Compound & Space group & Case & Theory & Remark & Principal ²⁷Al hyperfine value (smallest in size) [MHz] & Principal ²⁷Al hyperfine value (middle in size) [MHz] & Principal ²⁷Al hyperfine value (largest in size) [MHz] \\
\hline
alpha-Al$_{2}$O$_{3}$ & R-3c & Ca on the Al site paired with H at an interstitial site (Ca$_\text{Al}$–H$_\text{i}$), charge +1, spin 1/2, about C1 symmetry, nucleus: Al with 6 O at 1.79 to 2.24 Å, 2.24 Å from the atom with the most spin & hybrid DFT (HSE06) & the isotropic part lacks core polarization & -20.3 & -21.3 & -21.8 \\
wurtzite AlN & P6$_{3}$mc & Na on the Al site (Na$_\text{Al}$), charge +2, spin 1, about C3v symmetry, nucleus: Al with 4 N at 1.86 to 1.92 Å, 1.92 Å from the atom with the most spin, mean of 3 alike & hybrid DFT (HSE06) & the ground state is unsure; may be spin-contaminated; the isotropic part lacks core polarization & -11.7 & -13.2 & -13.2 \\